{"formula": "(101) surface of α-cristobalite SiO2 with a single-silanol density of 4.9 nm⁻²", "case": "etch step (*O)3Si(SH) + HF(g) + H2O(g) → (*O)3SiF + H2O(g) + H2S(g) (HF replacing SH, with H2O as the proton's relay), 1.63 nm² cell", "xc": "r²SCAN+rVV10", "computed electronic band gap of the thin slab prior to the step, with surface states included [eV]": 5.68, "computed band gap of the thin slab at the transition state, including surface states [eV]": 5.85, "computed Eg (thin slab with surface states, after the step, any gaseous product desorbed) [eV]": 6.56}
{"formula": "elementary step *RhCl3 + *SiH3 → *RhCl2 + *SiH3Cl on the Si-terminated RhSi(011) surface (MnP structure, b < a < c)", "xc": "optB88-vdW//rev-vdW-DF2", "remark": "the same calculation in rev-vdW-DF2 missed its lab check; further bonds break past the saddle; the top lies below the separated reactants or products", "ΔE‡ from the separately adsorbed reactants [eV]": 0.21}